Computed values

ordered Ga0.5Al0.5Sb [P-4m2], hydrogen at the antimony position, alloy with ordered site occupancies; HSE06; minimum H–Al interatomic distance in charge state +2 1.91 angstrom; distance of the H atom from the lattice site, charge +2 1.11 angstrom; minimum H–Al interatomic distance in charge state 0 1.70 angstrom; distance of the H atom from the lattice site, charge 0 1.31 angstrom; minimum H–Al interatomic distance in charge state -2 1.67 angstrom; distance of the H atom from the lattice site, charge -2 1.23 angstrom